Simulation summary

## pavonite (AgBi3S5)
DFT-r2SCAN results
energy of formation: -0.38 eV/atom
experimental value: formation enthalpy -323.4 kJ/mol (298 K, EMF)

## ScNbxTa1−xO4 (x = 0.35) (P2/c), randomly substituted solid solution
DFT-r2SCAN results
energy of formation: -3.44 eV/atom

## Sr2FeMoO6 (I4/m)
DFT-r2SCAN results
energy of formation: -2.60 eV/atom

## AlxGa1−xP (x = 0.108) (F-43m), randomly substituted solid solution
DFT-r2SCAN results
energy of formation: -0.55 eV/atom

## Sc2(SeO3)(SeO4)(TeO3) (P21/c)
DFT-r2SCAN results
energy of formation: -1.89 eV/atom

## ZrGe1−xSix (x = 0.5) (Pnma), randomly substituted solid solution
DFT-r2SCAN results
energy of formation: -0.92 eV/atom

## Pr2AuP2O (C2/m)
DFT-r2SCAN results
energy of formation: -1.84 eV/atom

## U3Si2C2 (I4/mmm)
DFT-r2SCAN results
energy of formation: -0.40 eV/atom